- *SiIN(C(CH3)(NCH3))(CH3) → *Me-amd + *SiI on NiSi(111) (Ni/Si-term.), Me-amd: N,N'-dimethylacetamidinate: rev-vdW-DF2 (remark: the surface itself rearranges; a lower path, on which other bonds change too, may exist) N-Si distance in the transition state (breaking bond) 2.27 Å, magnitude of the transition state's imaginary frequency (rigid slab) 124 cm-1, net Bader charge on the adsorbate in the transition state -0.59 e, zero-point correction to the forward barrier -0.01 eV
- the reaction SiCl2N(C(CH3)(NCH3))(CH3)* → Me-amd* + SiCl2* on Sc/Si-terminated ScSi(010) (axes c < a < b), Me-amd: N,N'-dimethylacetamidinate: rev-vdW-DF2 (remark: the program warned about an electronic state; further bonds break past the saddle) N-Si distance in the transition state (breaking bond) 2.53 Å, magnitude of the transition state's imaginary frequency (rigid slab) 156 cm-1, net Bader charge on the adsorbate in the transition state -1.28 e, zero-point correction to the forward barrier -0.02 eV
- surface reaction SiClN(CH3)2_ads → N(CH3)2_ads + SiCl_ads on tetragonal MoSi2(112), Si termination: rev-vdW-DF2 N-Si distance in the transition state (breaking bond) 2.46 Å, magnitude of the transition state's imaginary frequency (rigid slab) 58 cm-1, net Bader charge on the adsorbate in the transition state -0.75 e, zero-point correction to the forward barrier -0.04 eV
- reaction SiN(CH3)2* → N(CH3)2* + Si* on Si-terminated ZrSi2(021) (axes c < a < b): rev-vdW-DF2 N-Si distance in the transition state (breaking bond) 2.31 Å, magnitude of the transition state's imaginary frequency (rigid slab) 69 cm-1, net Bader charge on the adsorbate in the transition state -0.76 e, zero-point correction to the forward barrier -0.02 eV